DFT results

Task: estimate the r2SCAN+rVV10 result for ZrS₂ [P-3m1, No. 164] (1T polytype, in shear on (0001) along [1-100], other stresses relaxed) (remark: the indices depend on the axes' setting, which may be turned 180° about c from the usual one).
Answer: separation of the zirconium–sulfur neighbours most extended by the load when sheared to 14% strain 2.565 Å